Simulation summary

CuAlCl4 [P-42c], electrons by r2SCAN + SOC -> Seebeck coefficient S at T = 300 K and doping concentration 1e+18 cm⁻³ -381 uV/K, Seebeck coefficient S at T = 300 K and doping concentration 1e+19 cm⁻³ -193 uV/K, Seebeck coefficient S at T = 300 K and doping concentration 1e+20 cm⁻³ -58 uV/K
CaSr2Te3 [P-3m1] by r2SCAN+rVV10 (remark: without LO-TO splitting) -> highest optical phonon frequency at Γ 203 1/cm
IrMnZnO6 [P-31c] by r2SCAN+U -> √⟨u_c²⟩ of O at 298 K 0.077 Å, u_rms of O perpendicular to c at 298 K 0.071 Å
Mo2AlTlO8 [P-3m1] by r²SCAN -> % change in a per 1% change in cell volume 0.09, percent expansion of the c axis for 1% volume expansion 0.82
BaSiAs2 [I-42d] by r2SCAN+rVV10 -> c_v at 298 K 0.292 kJ/(kg K)
BaKAsO4 [Pnma] by r²SCAN -> nearest-neighbour As–O distance 1.69 Å, nearest-neighbour Ba–O distance 2.68 Å, nearest-neighbour K–O distance 2.71 Å
Zr5Sb3As [P63/mcm] by PBEsol + SOC -> temperature coefficient of resistivity at 300 K 0.36 % per K, ρ(77 K) 11 μΩ·cm, ρ_wire (8 nm, 300 K, best of three axes) 58 μΩ·cm, 300 K current-weighted mean free path of conduction electrons 3.2 nm, τ_Drude (300 K) 7.9 fs, electronic thermal conductivity LσT at 300 K (Wiedemann–Franz) 11 W/(m K)
VAg3Se3S [R3m], p-type carriers by r2SCAN + SOC (remark: The undoped crystal's own electrons and holes change the coefficient by 10 μV/K or more up to 10¹⁸ per cm³ at 600 K and up to 10¹⁹ at 900 K, and the second set's often at heavier doping and lower temperature too. Those values hang on the gap, and on giving electrons and holes the same relaxation time. r2SCAN usually makes a gap too narrow. HSE06 gives these bands a gap of 1.53 eV) -> Seebeck coefficient S at T = 900 K and doping concentration 1e+18 cm⁻³ 410 uV/K, Seebeck coefficient S at T = 900 K and doping concentration 1e+19 cm⁻³ 447 uV/K, Seebeck coefficient S at T = 900 K and doping concentration 1e+20 cm⁻³ 325 uV/K, Seebeck coefficient S at T = 900 K and doping concentration 1e+21 cm⁻³ 144 uV/K